Computed values

CdNiC2O6 [R-3, rhombohedral], +2% biaxial strain parallel to (0001) by PBEsol → volume 10.2 Å³/atom
Sc-Co-Ga compound Sc2Co3Ga [R-3m, rhombohedral], +1% uniaxial deformation along [1-100] by PBEsol → volume 13.7 Å³/atom
La4Se3SCl4 [Pm, monoclinic] by HSE06 → volume 24.9 Å³/atom
tin lead sulfide SnPbS4 [P3m1, trigonal], 2/2 superlattice by r2SCAN+rVV10 → volume 23.8 Å³/atom
cobalt hafnium silicide Co2HfSi2 [I4/mmm, tetragonal], +1% biaxial strain parallel to (110) by HSE06 → volume 13.2 Å³/atom
Ca-Mg-Pt compound CaMg2Pt2 [I4/mmm, tetragonal] by PBEsol → volume 20.2 Å³/atom
Nb-Zn compound Nb5Zn [Cmmm, orthorhombic] by r2SCAN → volume 17.4 Å³/atom
lead cadmium sulfide Pb3CdS4 [R-3m, rhombohedral] by HSE06 → volume 24.9 Å³/atom